Simulation summary

| Formula | Symmetry | Case | Theory | Remark | Result |
|---|---|---|---|---|---|
| CoCu | No. 187 | +2% uniaxial strain along [11-20], other dimensions held | DFT-PBEsol | - | density of states within about 0.2 eV of the Fermi level 1.052 states/eV per atom; mean Fermi velocity 3.051 10⁵ m/s; spin polarisation near the Fermi level -66.18 %; largest spin moment on one atom 1.579 μB; energy relative to the unstrained cell 3.725 meV/atom |
| B2CNi2Y | No. 139 | at 3 GPa | DFT-r2SCAN | - | density of states within about 0.2 eV of the Fermi level 0.453 states/eV per atom |
| Hf2Se5TeZr | No. 8 | - | PBE+D3(BJ) | doubtful | density of states within about 0.2 eV of the Fermi level 0.117 states/eV per atom |
| Ge5Pb3 | No. 156 | on the lattice of Sn3Ge5 | DFT-PBEsol | - | density of states within about 0.2 eV of the Fermi level 0.265 states/eV per atom |
| Al2Cu3 | No. 12 | +1.5% biaxial strain in the (001) plane, other dimensions held | DFT-PBEsol | - | density of states within about 0.2 eV of the Fermi level 0.212 states/eV per atom |
| Ba2NbO6Ti | No. 123 | +1% biaxial strain in the (001) plane | DFT-r2SCAN | - | density of states within about 0.2 eV of the Fermi level 0.221 states/eV per atom |
| SnSiNSb | P3m1 | - | DFT-r2SCAN | - | density of states within about 0.2 eV of the Fermi level 0.096 states/eV per atom |
| NiAs-type STi | - | - | DFT-PBEsol | - | density of states within about 0.2 eV of the Fermi level 0.566 states/eV per atom; mean Fermi velocity 2.792 10⁵ m/s |
| FLi2 | No. 164 | on the lattice of Ag2F | DFT-PBE | - | density of states within about 0.2 eV of the Fermi level 0.145 states/eV per atom; elastic constant C11 26.01 GPa; elastic constant C12 31.18 GPa; elastic constant C13 -13.60 GPa; elastic constant C33 37.34 GPa; elastic constant C44 -0.97 GPa |
| CCr2Fe2 | No. 123 | +2% uniaxial strain along [001] | DFT-PBEsol | doubtful: the average over energy may be far from the value at the Fermi level itself, and can even change the other way | density of states within about 0.2 eV of the Fermi level 0.885 states/eV per atom |
| NiSbTe4 | No. 10 | - | PBE+D3(BJ) | - | density of states within about 0.2 eV of the Fermi level 0.596 states/eV per atom; shear modulus (Hill average) 20.38 GPa; Young's modulus (Hill average) 54.74 GPa |
| GeIrNiSi | No. 6 | - | DFT-PBE | - | density of states within about 0.2 eV of the Fermi level 0.379 states/eV per atom |